Computed values

A Zn atom (bonded to 4 O at 1.95 to 2.11 Å) in a-GaZnO (Ga:Zn = 1:2) (pristine, quenched model 5) was studied in LAK on r2SCAN geometries (remark: such values missed their lab check; a learned potential made the glass), where its zinc-67 quadrupolar coupling C_Q equals 19.9 MHz.
Co(acac)2 adsorbed on Si-terminated CoSi2(111) precovered with 8.1 H per nm² (1.49 nm² cell, acac: acetylacetonate) was studied in rev-vdW-DF2 (remark: the layer has a lower arrangement that the search missed), where its net Bader charge of the adsorbate equals -1.55 e, its change in work function due to adsorption equals -0.63 eV and its harmonic ν_max of the adsorbate equals 3046 cm^-1.
Chromium incorporated on the lanthanum sublattice in A-La2O3 (net magnetization 4 μB (q = -1), 5 μB (q = -2), metastable geometry for q = -1) was studied in DFT-r2SCAN (remark: one charge is never the lowest (negative U); the spin is unsure; such barriers missed their lab check, and real ones can be far lower), where its classical electron capture barrier at charge -1 from the configuration coordinate diagram equals 0.00 eV and its electron capture barrier from Marcus theory (initial charge state -1) equals 0.01 eV.
a bilayer of α-In2Se3-type In2S3 (fourfold side up) on α-In2Se3-type In2S3 (fourfold side down) sliding from AbBcA BaCcB to AbBcA CbAaC stacking (2 GPa out-of-plane compression, bottom-to-top site notation, anions capitalized) was studied in HSE06-D3(BJ) on r2SCAN+rVV10 geometries (remark: not checked against measurements; a layer's own planes slip at some shifts, so it may keep its form only by symmetry), where its change in the vacuum-to-vacuum electric potential difference, top minus bottom equals 16.4 mV and its 2D ferroelectric polarization (half the magnitude of the out-of-plane dipole change per area on switching) equals 0.072 pC/m.
Cadmium incorporated on the lead sublattice in tetragonal PbTiO3 was studied in DFT-r2SCAN, where its Bader charge of the Cd atom in charge state 0 equals 1.38 e.
acetylacetonate release Ir(C2H4)2(acac)* → Ir(C2H4)2* + acac* on iridium (100) (acac: acetylacetonate) was studied in rev-vdW-DF2 (remark: this method missed its lab check; it probably has a faster way to split; DFT didn't follow the whole path), where its reaction barrier measured from the adsorbed reactant equals 0.28 eV and its transition-state energy referenced to the vapor-phase reactant equals -3.31 eV.
Boron incorporated on the germanium sublattice in alpha-quartz GeO2 in P3121 (using elemental reference phases for the atomic chemical potentials) was studied in DFT-HSE06 (remark: not checked against measurements), where its defect formation energy at mid-gap equals 0.18 eV and its E_f(q = +1, E_F = E_VBM) equals 0.17 eV.
Within optB88-vdW on rev-vdW-DF2 geometries, an ordered monolayer of the carboxylic acid C9H18O2 (R-COOH → RCOO* + ½ H2, R = octyl) on bare Ta(110) substrate (5.21 molecules per square nanometre, with 2 in the computational cell) (remark: this kind of calculation missed its lab check; such changes were mostly too negative; noisy by about 0.05 eV; a carboxylate has bent over, and binds through its carbon too) is found to have an overlayer-induced change in work function ΔW of -1.23 eV.
An O atom (bonded to 1 In and 3 Zn at 1.97 to 2.14 Å) in a-InZnO (In:Zn = 1:5) (pristine, quenched model 4) was studied in r2SCAN with semicore states (remark: such values missed their lab check; a learned potential made the glass), where its ¹⁷O quadrupole coupling constant (C_Q) equals 3.86 MHz.
Within RPBE//rev-vdW-DF2, the reaction H2* → 2 H* on C-precovered (10.0 nm⁻²), Al-terminated Al3Ta(110) (surface cell area 1.4 nm²) (remark: the surface itself rearranges; the layer rearranges into a lower form than its reference; counts from the reactant's rearranged layer; may include a further rebuilding of the surface; a lower path may have been missed) is found to have a reaction barrier measured from the adsorbed reactant of 0.47 eV.
Within r2SCAN+rVV10, a shorted capacitor of monoclinic (P21/c) HfO2 (001) between RuAl(110) electrodes (8 cation planes thick, clamped to the polar phase's lattice, twofold axis a along the polar phase's long axis, CsCl-type RuAl strained to fit the film, abrupt single-domain model, at the wider of its two interfaces) (remark: not checked against measurements) is found to have an area-normalised count of contacts from film oxygen to electrode aluminum of 5.1 per nm², a minimum distance between O in the film and Al in the electrode of 1.85 angstrom, an average length of interfacial contacts between O atoms of the film and Al atoms of the electrode of 1.88 angstrom, an area-normalised count of contacts from film oxygen to electrode ruthenium of 6.4 per nm², a minimum distance between O in the film and Ru in the electrode of 2.12 angstrom and an average length of interfacial contacts between O atoms of the film and Ru atoms of the electrode of 2.18 angstrom.
the gas-phase oxidative addition Ir(hfac)(CO) + N2H4 → Ir(hfac)(NH2)2(CO) (hfac: hexafluoroacetylacetonate) was studied in PBE0-D3(BJ)//ωB97X-D3(BJ) (remark: the same calculation in ωB97M-V missed its lab check on transition metals' reaction enthalpies), where its molar reaction enthalpy Δ_rH at T = 298 K equals -223.0 kJ/mol.
Within HSE06-D3(BJ) on r2SCAN+rVV10 geometries, one He atom on free-standing monolayer 1H-MoS2 with a hole of one ring (three Mo and three S columns) (remark: r2SCAN+rVV10 missed its lab check on the few such cases measured; the empty sheet may be in a higher spin state) is found to have an adsorption energy at the physisorption minimum (negative for binding) of -0.019 eV.
A Ga atom (bonded to 4 O; 2.66 Å from the defect) at interstitial H (charge -1; as a hydroxyl; nearest metals Ga at 2.4 Å, Ga at 2.5 Å, Ga at 2.7 Å, Ga at 2.7 Å and Ga at 2.8 Å) in amorphous Ga2O3 was studied in DFT-r2SCAN (remark: such values missed their lab check; a learned potential made the glass; metals trap two of the electrons), where its C_Q(⁷¹Ga) equals -14.6 MHz and its electric-field-gradient (EFG) asymmetry η equals 0.71.
gaseous ZnCl(NH2) (name: amidochlorozinc) was studied in G0W0@ωB97X-D3(BJ)//ωB97X-D3(BJ) (remark: not checked against measurements), where its vertical ionization energy from occupied level 2 (counted from the HOMO, degenerate levels as one) equals 11.6 eV, its vertical ionization energy from occupied level 3 (counted from the HOMO, degenerate levels as one) equals 12.8 eV, its vertical ionization energy from occupied level 4 (counted from the HOMO, degenerate levels as one) equals 13.5 eV, its vertical ionization energy from occupied level 5 (counted from the HOMO, degenerate levels as one) equals 16.1 eV, its vertical ionization energy from occupied level 6 (counted from the HOMO, degenerate levels as one) equals 18.1 eV and its vertical ionization energy from occupied level 7 (counted from the HOMO, degenerate levels as one) equals 18.1 eV.
Within ωB97X-D3(BJ), the product complex of the gas-phase protolysis MoHCp(CO)3 + HCl → MoHCl(CO)3 + CpH (spin-zero state) is found to have a r(H–C) for the bond made in the reaction of 1.10 angstrom and a H-C MBO (bond formed on reaction) of 0.94.
Within r2SCAN with semicore states, an In atom (bonded to 5 O at 2.06 to 2.33 Å) in a-InZnO (In:Zn = 1:1) (pristine, quenched model 7) (remark: such values missed their lab check, which had only other elements; a learned potential made the glass; the sign means little, as η is near 1) is found to have a ¹¹⁵In nuclear quadrupole coupling constant (C_Q) of 180 MHz.
Within DFT-r2SCAN, Ni on Hf's site in HfSiO4 in I41/amd (net spin 2 μB at charge 0 and 3 μB at charge -1) (remark: one charge would lose its carrier to a band; such values missed their lab check) is found to have an E_rel (q = -1, from the q = 0 geometry) of 5.17 eV.
Mg at the Σ9 (114)[1-10] symmetric tilt grain boundary in bcc W (areal solute density 1.17 atoms/nm²) was studied in DFT-r2SCAN (remark: this method missed its lab check), where its most negative segregation energy among the sites, from the most stable site in bulk W (negative = attractive) equals -1.36 eV.
Within DFT-r2SCAN, an O vacancy with 2 N in place of 2 O beside it near the interface of Al2O3 on GaN(0001) (amorphous Al2O3 on GaN(0001) (Ga face), interface no. 1, 0.8 Å from the interface into the Al2O3) (remark: one site in one model; shallow levels aren't counted; involves a charge at which two N have bonded as N2 or its anion; the defect moves or rebonds away from this site; includes a wider rearrangement of the stack) is found to have an equilibrium trap charge state with the Fermi level at E_v of GaN of 4 e and an equilibrium charge state with E_F at the conduction band edge of GaN of 0.00 e.
Titanium incorporated on the aluminum sublattice in 2H-AlN (q = -1, S = 1, approx. C3v) was studied in DFT-HSE06, where its total net spin on aluminum atoms equals 0.17 electrons, its total net spin on nitrogen atoms equals 0.23 electrons and its total net spin on titanium atoms equals 1.60 electrons.
The reaction SiH4(g) → SiH3* + H* (dissociative adsorption; SiH3 goes to the As atom and H to the In atom) at two bonded surface atoms (bare In and bare As) on bare InAs(110) surface (1.57 nm² surface cell) was studied in RPBE//r2SCAN+rVV10 (remark: not checked against measurements), where its precursor-state adsorption energy before reaction (negative = bound) equals 0.15 eV, its ΔE_rxn from the separated reactants to the product equals 1.27 eV and its energy change from the separated reactants to the product, at the best site located equals 0.17 eV.
Within HSE06 on r2SCAN geometries, Zn2SnO4 (P4122) with Mo on 12.5% of the Zn sites (3.1×10²¹ cm⁻³) (periodic array of neutral dopants, site beside 6 O, at the undoped r2SCAN lattice, no spin-orbit coupling) (remark: not checked against measurements; one dopant per cell can't show mixed charge states) is found to have a number of delocalised electrons contributed per dopant of 1.
Within DFT-r2SCAN, an In atom (bonded to 5 O; 3.95 Å from the defect) at an O vacancy with one H 3.7 Å away (charge +1; as H on metal; the missing O was bonded to 3 In and 1 Zn; the metals nearest to the vacant site are Zn at 1.6 Å, In at 2.1 Å, In at 2.6 Å, Zn at 3.0 Å and In at 3.0 Å) in amorphous In-Ga-Zn oxide (In:Ga:Zn = 5:1:3) (remark: not checked against measurements; a learned potential made the glass; without the cell's charged background, about 0.2 eV higher per unit of positive charge; with the core hole its sign may differ) is found to have an In 1s binding energy shift without final-state effects, relative to the In average in the defect-free film of -0.22 eV and an initial-state ΔBE(In 1s) vs. the same atom without the defect of 0.02 eV.